Computed values

DFT-HSE06 gives a vacancy of O next to a vacancy of O in monoclinic ZrO2 (P21/c) (charge -1, spin 1/2, on the O site with 4 Zr at a mean 2.21 Å and the O site with 4 Zr at a mean 2.21 Å, about Ci symmetry, nucleus: Zr with 7 O at 2.03 to 2.29 Å, 3.93 Å from the atom with the most spin, mean of 2 alike) (remark: hardly checked against measurements for such a metal; much of the isotropic part may be the PAW potential's error; the isotropic part is numerically unsure by about 3 MHz; the orbital term is left out, and may be large; the isotropic part lacks core polarization) an a_iso(⁹¹Zr) of -2.71 MHz.

DD-PBE0 on HSE06 geometries predicts that interstitial H in HfZrO4 (Pc) (polar orthorhombic phase, Hf and Zr in alternate (001) planes, charge 0, spin 1/2, about C1 symmetry, nucleus: Zr with 7 O at 2.03 to 2.29 Å, 3.55 Å from the atom with the most spin) (remark: hardly checked against measurements for such a metal; this charge is never the stable one; much of the isotropic part may be the PAW potential's error; the isotropic part is numerically unsure by about 3 MHz; the orbital term is left out, and may be large; the isotropic part lacks core polarization) has an a_iso(⁹¹Zr) of -10.5 MHz.